{"compound": "SnSr2", "space_group": "Pnma", "system": "temperature: 300, carriers: electrons, doping: 19", "method": "r2SCAN meta-GGA", "polar phonon's effective energy [meV]": 15, "longitudinal modulus, as AMSET was given it [GPa]": 48}